First-principles data

wurtzite AlN (P6$_{3}$mc), substitutional boron on the aluminum site complexed with substitutional scandium on the aluminum site, charge -1, spin 1/2, about C1 symmetry, nucleus: Al with 4 N at 1.88 to 1.90 Å, 5.31 Å from the atom with the most spin
functional: DD-PBE0 on HSE06 geometries
remark: the sign means little, as η is near 1
aluminum-27 nuclear quadrupole coupling eQV_zz/h: 2.13 MHz